{"compound": "alpha-Al2O3", "space_group": "R-3c", "system": "C_{O}-C_{O} associate", "method": "PBE0", "remark": "C_O–C_O(+8) may not be converged; the host may rearrange around C_O–C_O(+8); C_O(+4) may not be converged; a level of C_O–C_O may be missing", "binding energy (positive if they attract) (C_O(+4) + C_O(+4) → C_O–C_O(+8)) [eV]": -2.11}
{"compound": "monoclinic HfO2", "system": "S_{O}-N_{O} associate", "method": "HSE06 hybrid DFT", "remark": "a level of N_O–S_O may be missing", "binding energy (positive if they attract) (N_O(-1) + S_O(+2) → N_O–S_O(+1)) [eV]": 1.91, "binding energy (positive if they attract) (N_O(-1) + S_O(0) → N_O–S_O(-1)) [eV]": 0.13}
{"compound": "hexagonal GeO2", "system": "Va_{Ge}-Hf_{Ge} associate", "method": "HSE06 hybrid DFT", "remark": "v_Ge can rearrange into a lower defect", "binding energy (positive if they attract) (Fermi level at mid-gap) [eV]": 2.01, "binding energy (positive if they attract) (between neutral defects) [eV]": 2.01}
{"compound": "Ge", "system": "Sb_{Ge}-P_{Ge} associate", "method": "HSE06 hybrid DFT", "binding energy (positive if they attract) (P_Ge(+1) + Sb_Ge(+1) → P_Ge–Sb_Ge(+2)) [eV]": -0.43, "binding energy (positive if they attract) (P_Ge(+1) + Sb_Ge(+1) + 2 e⁻ → P_Ge–Sb_Ge(0)) [eV]": 0.25}
{"compound": "ZnTe", "system": "Va_{Te}-Cl_{Te} associate", "method": "HSE06 hybrid DFT", "remark": "the host may rearrange around Cl_Te–v_Te(+1); v_Te can rearrange into a lower defect", "binding energy (positive if they attract) (Fermi level at mid-gap) [eV]": 0.47}
{"compound": "hexagonal La2O3", "space_group": "P-3m1", "system": "Zr_{La}-N_{O} associate", "method": "r2SCAN meta-GGA", "remark": "the host may rearrange around N_O–Zr_La(+6); N_O–Zr_La(+6) may not be converged; the host may rearrange around N_O(+5); N_O(+5) may not be converged", "binding energy (positive if they attract) (N_O(+5) + Zr_La(+1) → N_O–Zr_La(+6)) [eV]": 0.37}
{"compound": "beta-Ga2O3", "system": "H_{i}-Be_{Ga} associate", "method": "PBE0", "binding energy (positive if they attract) (Be_Ga(0) + H_i(+1) → Be_Ga–H_i(+1)) [eV]": 0.33, "binding energy (positive if they attract) (Be_Ga(-1) + H_i(+1) → Be_Ga–H_i(0)) [eV]": 0.97}
{"compound": "2H-WS2", "space_group": "P6_3/mmc", "system": "O_{S}-N_{S} associate", "method": "HSE06 hybrid DFT", "binding energy (positive if they attract) (N_S(-1) + O_S(0) → N_S–O_S(-1)) [eV]": 0.12}
{"compound": "zinc-blende InP", "space_group": "F-43m", "system": "N on P's site next to a vacancy of P", "method": "r2SCAN meta-GGA", "binding energy (positive if they attract) (N_P(0) + v_P(+3) → N_P–v_P(+3)) [eV]": 0.12, "binding energy (positive if they attract) (N_P(0) + v_P(+1) → N_P–v_P(+1)) [eV]": 0.08, "binding energy (positive if they attract) (N_P(0) + v_P(-1) → N_P–v_P(-1)) [eV]": 0.18}
{"compound": "GaAs", "system": "H_{i}-Se_{As} associate", "method": "r2SCAN meta-GGA", "binding energy (positive if they attract) (Se_As(+1) + H_i(+1) → Se_As–H_i(+2)) [eV]": -0.37, "binding energy (positive if they attract) (Se_As(+1) + H_i(-1) → Se_As–H_i(0)) [eV]": 0.78}
{"compound": "alpha-quartz SiO2", "space_group": "P3221", "system": "S on O's site next to interstitial O", "method": "PBE0", "remark": "S_O–O_i(+2) has rearranged away from the named sites; the host may rearrange around S_O–O_i(+2)", "binding energy (positive if they attract) (S_O(+1) + O_i(+1) → S_O–O_i(+2)) [eV]": 3.33}
{"compound": "BN", "space_group": "F-43m", "system": "C on N's site next to C on N's site", "method": "HSE06 hybrid DFT", "binding energy (positive if they attract) (Fermi level at the valence band's top) [eV]": 0.77, "binding energy (positive if they attract) (Fermi level at mid-gap) [eV]": -0.83, "binding energy (positive if they attract) (Fermi level at the conduction band's bottom) [eV]": -0.83, "binding energy (positive if they attract) (between neutral defects) [eV]": 1.30}